Simulation summary

r2SCAN predicts that BaSrZn2O2Se2 (No. 156) (at 300 K) has a median free path (heat carriers) of 15 nm, a median speed (heat carriers) of 1.9 km/s and a median lifetime (heat carriers) of 8.9 ps.